Computed values

| compound | symmetry | system | functional | net moment [μB per atom] |
|---|---|---|---|---|
| Nb<sub>2</sub>MnFeIr<sub>2</sub>Al<sub>2</sub> | P-4m2 | -0.75% biaxial strain in the (001) plane | DFT (LDA) | 0.10 |
| Ru<sub>11</sub>Si<sub>5</sub> | Pm-3m | - | DFT-PBEsol | 0.19 |
| Ba<sub>2</sub>RuCdO<sub>6</sub> | Fm-3m | - | DFT-PBEsol | 0.20 |
| MnFe5Ni2 | I4/mmm | - | DFT-PBEsol | 1.95 |
| CrRuGa | P3m1 | - | r²SCAN+SOC | 0.96 |
| Heusler FeCo2In | Fm-3m | - | r²SCAN+SOC | 1.37 |
| Mn<sub>5</sub>Fe<sub>2</sub>Pt<sub>3</sub> | P4/mmm | - | WC | 1.87 |
| CrPt5P | P4/mmm | spins alternating (110) planes | PBEsol+SOC | 0.00 |